{"compound": "Nb7W intermetallic", "space_group": "Im-3m", "method": "MACE-MPA-0 (machine-learned potential)", "Voigt–Reuss–Hill shear modulus [GPa]": 24.04, "Young's modulus (Voigt–Reuss–Hill average) [GPa]": 69.22, "elastic constant C11 [GPa]": 301.8, "elastic constant C12 [GPa]": 137.4, "elastic constant C44 [GPa]": 6.98, "ΔH_mix from the Im-3m end members Nb and W [meV per atom]": -23.45}
{"compound": "Hg7SeSTe5", "space_group": "Cm", "method": "DFT-r2SCAN", "average nearest-neighbor distance around S (CN = 4) [Å]": 2.622, "average nearest-neighbor distance around Se (CN = 4) [Å]": 2.713}
{"compound": "TiP (titanium phosphide)", "space_group": "P63/mmc", "system": "Vac_P^0 defect (site 2 of 2), 32-atom cell", "method": "DFT-PBEsol", "average outward relaxation of the first-neighbor shell around the defect [Å]": 0.026, "maximum host-atom displacement [Å]": 0.046}
{"compound": "HfTiO4", "space_group": "Pc", "method": "DFT-HSE06", "calculated band-gap energy [eV]": 4.06, "expt.": "HfTiO4 (orthorhombic, Pbcn): optical gap 3.42 eV (nanostructure, nanocrystalline sputtered film, allowed indirect transition, optical transmission)"}
{"compound": "K2PtC2 (potassium platinum carbide)", "space_group": "P-3m1", "system": "(11-20) face, 10.2 Å film", "method": "vdW-DF-C09", "EA [eV]": 1.35}
{"compound": "ThGeSe", "space_group": "I4/mmm", "system": "In_Ge defect, 1 in 10", "method": "DFT-r2SCAN", "remark": "doubtful", "electronic density of states near the Fermi level (within about 0.4 eV) [states/eV per atom]": 0.254}
{"compound": "LiMgPtSn intermetallic", "space_group": "F-43m", "system": "Zn_Mg defect, 1 in 8", "method": "TPSS", "electronic density of states near the Fermi level (within about 0.4 eV) [states/eV per atom]": 0.253}
{"compound": "ordered InAl0.5Ga0.5ZnO4", "space_group": "R3m", "method": "DFT-PBE", "calculated density [g cm⁻³]": 5.859, "mean nearest-neighbour distance [Å]": 1.986, "unit-cell parameter a [Å]": 3.323, "lattice constant c [Å]": 52.02, "average nearest-neighbor distance around Ga (CN = 5) [Å]": 1.951, "average nearest-neighbor distance around Al (CN = 5) [Å]": 1.907}
{"compound": "Li2TiO3 (lithium titanium oxide)", "space_group": "C2/c", "system": "(010) face, 12.8 Å film", "method": "DFT-PBEsol", "EA [eV]": 4.51}
{"compound": "cuprite (Cu2O)", "system": "N_O defect, 12.5% N", "method": "DFT-PBE", "calculated max. energy gap near EF [eV]": 0.468, "calculated E_LUMO − E_HOMO [eV]": 0.000, "expt.": "undoped Cu2O (cuprite, Pn-3m): band gap 2.1 eV"}
{"compound": "Mo (001)", "space_group": "Im-3m", "system": "6.3 Å film", "method": "optB88-vdW", "calculated band-gap energy [eV]": 0.00, "expt.": "bulk Mo (Im-3m): band gap 0 eV (a metal, no gap)"}
{"compound": "rutile VO2", "space_group": "P42/mnm", "system": "(100) surface, 9.2 Å film", "method": "vdW-DF-cx", "magnetic moment per atom [μB/atom]": 0.33}
{"compound": "MgGeN2 (11-20)", "space_group": "P3m1", "system": "8.0 Å film", "method": "HSE06@PBE", "ionization potential [eV]": 5.81}
{"compound": "Au", "system": "(001) film, about 10 Å thick, with Fe for the outermost Au", "method": "DFT-PBE", "work function [eV]": 4.20}
{"compound": "Sc2InY2N5 (scandium indium yttrium nitride)", "space_group": "Immm", "system": "(010) face, 7.0 Å film", "method": "DFT (LDA)", "EA [eV]": 3.45}
{"compound": "ZrSiC2 (10-10)", "space_group": "P63mc", "system": "14.2 Å film", "method": "PBE0@PBE", "EA [eV]": 2.51}
{"compound": "greenockite (CdS)", "method": "HSE06@PBE", "calculated max. energy gap near EF [eV]": 2.129, "calculated E_LUMO − E_HOMO [eV]": 2.129, "expt.": "band gap 2.4 eV (greenockite)"}
{"compound": "ordered PbTe0.75S0.25", "space_group": "Pm-3m", "method": "DFT-r2SCAN", "highest zone-center phonon frequency of the computed cell [cm^-1]": 84.17}
{"compound": "WSiC2 (11-20)", "space_group": "P3m1", "system": "4.7 Å film", "method": "DFT-PBEsol", "electronic density of states near the Fermi level (within about 0.2 eV) [states/eV per atom]": 0.424}
{"compound": "ordered WSe1.5S0.5", "space_group": "Cm", "system": "ultrathin sheet, 2 layers", "method": "r2SCAN+D3(BJ)", "mean nearest-neighbour distance [Å]": 2.467, "distance between the outermost atomic planes [Å]": 9.898, "average spacing between neighboring layers [Å]": 6.515}
{"compound": "Ti3GeO8", "space_group": "P3m1", "method": "DFT-PBEsol", "average high-frequency dielectric constant": 2.926, "isotropically averaged refractive index n(λ → ∞)": 1.710, "optical anisotropy Δn (ne − no)": -0.003}
{"compound": "Ga4TeSe2S", "space_group": "P3m1", "system": "neutral H interstitial, 32-atom cell", "method": "PBE+D3(BJ)", "maximum host-atom displacement [Å]": 0.392}
{"compound": "FeNiB2", "space_group": "Amm2", "system": "(010) surface, 7.0 Å film", "method": "DFT (LDA)", "mean nearest-neighbour distance [Å]": 1.910, "extent of the slab's atomic coordinates along the surface normal [Å]": 5.571, "min. internuclear distance [Å]": 1.758}
{"compound": "rock-salt YN (110)", "space_group": "Fm-3m", "system": "5.2 Å film", "method": "vdW-DF-C09", "remark": "doubtful: it includes the strain energy of another functional's geometry", "surface energy γ [J/m2]": 2.97}
{"compound": "BP", "system": "(110) surface slab, about 10 Å thick, with As for the outermost P", "method": "HSE06@PBE", "ionization potential [eV]": 5.63}
{"compound": "Ga2AlPSb2 (11-20)", "space_group": "P3m1", "system": "4.2 Å film", "method": "DFT-PBEsol", "EA [eV]": 3.81}
{"compound": "CaNiH3 (calcium nickel hydride)", "space_group": "R-3m", "system": "Ti_Ca defect, 1 in 7", "method": "DFT-PBEsol", "substitution energy E_sub [eV]": 1.89}
{"compound": "Nb2CS2", "space_group": "R-3m", "system": "ultrathin sheet, 2 layers", "method": "DFT-r2SCAN", "electronic density of states near the Fermi level (within about 0.2 eV) [states/eV per atom]": 0.310}
{"compound": "hcp Re", "space_group": "P63/mmc", "system": "(10-10) surface, 11.9 Å film", "method": "DFT-PBEsol", "work function [eV]": 4.78, "expt.": "work function 5.1 eV ((10-10) face, textured ribbon)"}
{"compound": "BaHfN2 (barium hafnium nitride)", "space_group": "R3m", "system": "(11-20) face, 5.5 Å film", "method": "PET-OMat-S (machine-learned potential)", "surface energy γ [J/m2]": 0.78}
{"compound": "RuCoSi2", "space_group": "P21", "method": "MACE-MPA-0 (machine-learned potential)", "formation energy per atom [eV atom⁻¹]": -0.62}
{"compound": "NiS (nickel sulfide)", "space_group": "Fm-3m", "system": "(110) face, 13.2 Å film", "method": "DFT-r2SCAN", "electronic density of states near the Fermi level (within about 0.2 eV) [states/eV per atom]": 0.743}